First-principles data

[DFT-r2SCAN] cubic Y2O3 (Ia-3), Si on Y's site next to Zr on Y's site, charge 0, C1 symmetry, local vibrational mode: the 3rd highest of 3 (remark: its lab check passed, but had no case like this): harmonic wavenumber = 705 cm⁻¹, wavenumber ν̃ in the harmonic approximation (Si-30 replacing Si-28 on the defect's Si site) = 700 cm⁻¹
[DFT-r2SCAN] W-for-Al substitution at the Σ9 (221)[1-10] STGB of CsCl-type RuAl, one solute atom per 0.80 nm² (remark: not checked against measurements; the fracture surfaces are metastable): change in ideal work of separation per segregant atom, Rice-Wang thermodynamic model, segregant at its most favourable site on either fracture surface (negative if embrittling) = -0.26 eV, ΔW_sep (solute at its lowest-energy fracture-surface site) = -0.05 J m⁻², segregation energy at the free surface for the solute in its preferred site on either fracture surface, zero at a substitutional site in bulk RuAl (negative = segregates) = 0.13 eV
[rev-vdW-DF2] decomposition of surface-bound HCHO to surface-bound CH2 and O on Ir(111) with 2.9 coadsorbed PF3 per nm², 1.03 nm² cell (remark: this method missed its lab check on clean surfaces' barriers): activation energy from the adsorbed reactant = 1.03 eV, transition-state energy relative to that on the clean surface, both referenced to the gas phase = 0.05 eV
[HSE06 ΔSCF on r²SCAN geometries] diamond-cubic Ge (Fd-3m, no. 227), sulfur on a lattice site paired with indium on a lattice site, at the measured lattice, charge +1, atom: Ge with 3 Ge at 2.45 to 2.47 Å and 1 S at 2.47 Å, 2.5 Å from the defect (remark: such values missed their lab check; one k-point can split like atoms by about 0.3 eV; less sure, as charge may have moved towards the hole): ΔBE(Ge 2p) vs. defect-free bulk = 0.95 eV
[PBEsol on HSE06 geometries] diamond cubic Si (Fd-3m, no. 227), interstitial nickel atom paired with boron on a lattice site, charge 0, spin 1/2, about Cs symmetry, nucleus: Si with 4 Si at 2.36 to 2.38 Å, 2.93 Å from the atom with the most spin, mean of 2 alike (remark: another electronic state than HSE06's; the isotropic part lacks core polarization): isotropic part of the ²⁹Si hyperfine tensor = 0.42 MHz, anisotropic ²⁹Si hyperfine constant b (A∥ = a + 2b) = 0.44 MHz
[r²SCAN with semicore states] In-Ga-O in the amorphous phase (In:Ga at. ratio 3:1), O atom (bonded to 4 In at 2.09 to 2.56 Å), defect-free, quenched sample 6 (remark: such values missed their lab check; a learned potential made the glass; the sign means little, as η is near 1): nuclear quadrupole coupling constant C_Q of ¹⁷O = -2.37 MHz
[r²SCAN with semicore states] Ga-Zn-O in the amorphous phase (Ga:Zn at. ratio 5:1), O atom (bonded to 3 Ga at 1.85 to 1.95 Å) (the lower in coupling of 2 such), defect-free, quenched sample 8 (remark: such values missed their lab check; a learned potential made the glass): nuclear quadrupole coupling constant C_Q of ¹⁷O = 5.15 MHz
[r²SCAN on r²SCAN+rVV10 geometries] bare monoclinic ZrO2(-111), Co atom (in C12H10Co2O6; bonded to 6 C and Co) of reacted dicobalt hexacarbonyl tert-butylacetylene (rearranged), coverage 0.75 per nm² (remark: other products may be lower): ground-state partial charge on Co from Bader analysis = 0.55 e, QTAIM charge of Co in the presence of the core hole, including the hole's charge = 0.40 e, extra electrons in the adsorbate's Bader volumes with the core hole relative to the ground state (overestimate of charge transfer) = 0.18
[ωB97X-D3(BJ)] intermediate of the gas-phase ligand exchange Ru(acac)2(CO)2 + Al(CH3)2Cl → Ru(acac)Cl(CO)2 + Al(acac)(CH3)2, singlet, with both the old and the new bonds; acac: acetylacetonate: Ru-O bond length (bond that breaks during the reaction) = 2.10 Å, Mayer bond order of the reaction's scissile Ru–O bond = 0.26, Al-Cl bond length (bond that breaks during the reaction) = 2.33 Å, Mayer bond order of the reaction's scissile Al–Cl bond = 0.58, r(Ru–Cl) for the bond made in the reaction = 2.39 Å, Mayer bond order of the new Ru–Cl bond made by the reaction = 0.73
[PBEsol ΔSCF on r²SCAN+rVV10 geometries] amorphous HfO2 with 6.7 OH per nm², surface O atom (bonded to Hf, and to W of the adsorbate; 0.1 Å above the adsorbate-free surface's top heavy atom) beside reacted WCl6 (split into Cl5W (on Hf and O) and Cl (on Hf)), coverage 0.84 per nm² (remark: its lab check passed, but had no case like this; one small patch, and a learned potential made the glass; other products may be lower; less sure, as electrons probably drifted into a level that the hole pulls down): BE(O 1s) relative to E_vac of the surface prior to adsorption (single-line experimental calibration) = 536.33 eV, oxygen 1s core-electron binding energy shift (ΔCEBE) from the same level in the substrate = 1.82 eV
[ωB97M-V/SMD//B3LYP-D4] the aqueous cleavage of the Sn-O bond of Sn(OH)3-OSn(OH)3 (a cluster model of SnO2) by F⁻, 4 further explicit waters, etchant at 1 mol/L, a path on which the metal first binds the new group (remark: this method missed its lab check; the metal has fewer neighbors than in many solids, so may react far more easily than its film; the metal may hold too few waters; ωB97M-V's barriers on metals are below measured ones; forms with a further bridge, which can be much lower, were left out): contribution of the gas-phase electronic energy to Δ‡G at T = 25 °C = 47.4 kJ/mol, solvation contribution to the Gibbs free energy of activation (implicit solvent, 25 °C) = 5.6 kJ/mol, zero-point vibrational energy (ZPVE) contribution to the Gibbs energy of activation at 25 °C = 0.7 kJ/mol, finite-temperature enthalpy correction to the Gibbs free energy barrier (without ZPVE) at 25 °C = -2.4 kJ/mol, −TΔS‡ at 25 °C = 4.5 kJ/mol
[PBEsol ΔSCF on r²SCAN+rVV10 geometries] bare Al(111), surface Al atom (bonded to 9 Al, and to F of the adsorbate; 0.2 Å above the adsorbate-free surface's top heavy atom) beside intact adsorbed WF6, coverage 0.91 per nm² (remark: its lab check passed, but had no case like this; partly dissociated, with a bond stretched by over 18%; at best metastable, as a reacted form is lower): binding energy of the Al 2p3/2 photoemission line (zero at the Fermi level, calibrated using one measured line) = 73.17 eV, aluminum 2p3/2 core-electron binding energy shift (ΔCEBE) from the same level in the substrate = 0.53 eV